PBEsol run on Nb3Ru6AlAg2 [No. 71] finished: volume = 14.8 Å^3/atom
LDA run on Ne [No. 225], at 4 GPa finished: Hill-averaged Poisson ratio = 0.344
PBEsol run on PtSn3S6Se2 [C2] finished: formation energy from the elements = -0.42 eV per atom
LAK run on MgMoIr2 [No. 123] finished: N(E) within ~0.2 eV of EF = 0.515 states/eV per atom, mean Fermi velocity ⟨vF⟩ = 6.378 10⁵ m/s